Calculated properties

According to r2SCAN, LuRb₃Sb₂O₆ [P3̄m1, trigonal] has an in-plane (ab) electron effective mass of 0.74 mₑ and a c-axis electron effective mass of 1.2 mₑ.

At the r2SCAN+U level, MoNbSr₂O₆ [C2/m, monoclinic] shows a main component Vzz of the EFG tensor at Sr of -3.63 ×10²¹ V/m², a η of the EFG at Sr of 0.46, a Sr quadrupolar coupling constant CQ (absolute value) of 26.8 MHz, a highest Sr NQR frequency of 4.39 MHz, a main component Vzz of the EFG tensor at Nb of 0.86 ×10²¹ V/m² and a η of the EFG at Nb of 0.61.